DFT results

Task: estimate the PBEsol result for SrCu2S2 [I4/mmm].
Answer: orientationally averaged effective hole mass (harmonic average) 1.259 m₀, GH 30.84 GPa, polycrystalline Young's modulus (Hill) 82.07 GPa, c11 155.7 GPa and c12 32.45 GPa